First-principles data

strontium orthoplumbate in P2₁/m by MACE-MPA-0 (machine-learned potential) → lowest q = 0 optical phonon frequency ν_opt (minus sign if imaginary) -78.67 cm-1
YLi₂O₆I in R3̄, at 12 GPa by r2SCAN → ε(0) 11.5
Na₂InYI₆ (sodium indium yttrium iodide) in R3, constrained to the Na₂InBiI₆ lattice by r2SCAN → lowest q = 0 optical phonon frequency ν_opt (minus sign if imaginary) 31.21 cm-1
CsRb4ICl4 in Imm2 by PBEsol → average volume per atom 39.0 A^3/atom
NbSe2 in P42/mnm, at 2.5 GPa by rev-vdW-DF2 → density of states N(E) averaged over approximately EF ± 0.2 eV 0.610 states/eV per atom
NbVF6 in I4/mmm, +0.5% uniaxial strain along [110] by HSE06 → net magnetization 0.00 μ_B/atom
Sn2Si4GeC in Cmm2 by PBEsol → average volume per atom 20.5 A^3/atom
Au₄Sr₄As₃P in Imm2, -1.5% biaxial strain parallel to (001) by HSE06 → theoretical energy gap 0.68 eV